{"compound": "NaLiTe", "space_group": "Pnma", "method": "r2SCAN+rVV10", "rms displacement of Te along the a axis at 298 K [Å]": 0.114, "rms displacement of Te along the b axis at 298 K [Å]": 0.112, "298 K rms displacement ⟨u_c²⟩^(1/2) of tellurium atoms [Å]": 0.119}
{"compound": "Cs5GeAs3", "space_group": "Pnma, #62", "method": "r2SCAN+rVV10", "rms displacement of As along the a axis at 298 K [Å]": 0.142, "rms displacement of As along the b axis at 298 K [Å]": 0.162, "298 K rms displacement ⟨u_c²⟩^(1/2) of arsenic atoms [Å]": 0.154}
{"compound": "SrMg14NiO16", "space_group": "P4/mmm, #123", "method": "r2SCAN+U", "298 K rms displacement ⟨u_c²⟩^(1/2) of strontium atoms [Å]": 0.049, "r.m.s. amplitude of thermal vibration of Sr transverse to the c-axis at T = 298 K [Å]": 0.077, "298 K rms displacement ⟨u_c²⟩^(1/2) of magnesium atoms [Å]": 0.072, "r.m.s. amplitude of thermal vibration of Mg transverse to the c-axis at T = 298 K [Å]": 0.069, "298 K rms displacement ⟨u_c²⟩^(1/2) of nickel atoms [Å]": 0.066, "r.m.s. amplitude of thermal vibration of Ni transverse to the c-axis at T = 298 K [Å]": 0.059}
{"compound": "Mg3RuO6", "space_group": "R-3, #148", "method": "r2SCAN meta-GGA", "298 K rms displacement ⟨u_c²⟩^(1/2) of magnesium atoms [Å]": 0.082, "r.m.s. amplitude of thermal vibration of Mg transverse to the c-axis at T = 298 K [Å]": 0.080, "298 K rms displacement ⟨u_c²⟩^(1/2) of ruthenium atoms [Å]": 0.064, "r.m.s. amplitude of thermal vibration of Ru transverse to the c-axis at T = 298 K [Å]": 0.061, "298 K rms displacement ⟨u_c²⟩^(1/2) of oxygen atoms [Å]": 0.083, "r.m.s. amplitude of thermal vibration of O transverse to the c-axis at T = 298 K [Å]": 0.081}
{"compound": "Tb2Cu(SO4)2(TeO3)2", "space_group": "P-1, #2", "method": "r2SCAN meta-GGA", "rms displacement of O along the a axis at 298 K [Å]": 0.105, "rms displacement of O along the b axis at 298 K [Å]": 0.104, "298 K rms displacement ⟨u_c²⟩^(1/2) of oxygen atoms [Å]": 0.104}
{"compound": "Sr3Bi2Se6", "space_group": "R-3m, #166", "method": "r2SCAN+rVV10", "298 K rms displacement ⟨u_c²⟩^(1/2) of strontium atoms [Å]": 0.101, "r.m.s. amplitude of thermal vibration of Sr transverse to the c-axis at T = 298 K [Å]": 0.093, "298 K rms displacement ⟨u_c²⟩^(1/2) of bismuth atoms [Å]": 0.122, "r.m.s. amplitude of thermal vibration of Bi transverse to the c-axis at T = 298 K [Å]": 0.114, "298 K rms displacement ⟨u_c²⟩^(1/2) of selenium atoms [Å]": 0.105, "r.m.s. amplitude of thermal vibration of Se transverse to the c-axis at T = 298 K [Å]": 0.099}
{"compound": "CoZrBr6", "space_group": "C2/c, #15", "method": "r2SCAN+U+rVV10", "rms displacement of Br along the a axis at 298 K [Å]": 0.146, "rms displacement of Br along the b axis at 298 K [Å]": 0.144, "298 K rms displacement ⟨u_c²⟩^(1/2) of bromine atoms [Å]": 0.151}
{"compound": "PbMgF6", "space_group": "R-3, #148", "method": "r2SCAN meta-GGA", "298 K rms displacement ⟨u_c²⟩^(1/2) of lead atoms [Å]": 0.085, "r.m.s. amplitude of thermal vibration of Pb transverse to the c-axis at T = 298 K [Å]": 0.092, "298 K rms displacement ⟨u_c²⟩^(1/2) of magnesium atoms [Å]": 0.092, "r.m.s. amplitude of thermal vibration of Mg transverse to the c-axis at T = 298 K [Å]": 0.099, "298 K rms displacement ⟨u_c²⟩^(1/2) of fluorine atoms [Å]": 0.128, "r.m.s. amplitude of thermal vibration of F transverse to the c-axis at T = 298 K [Å]": 0.124}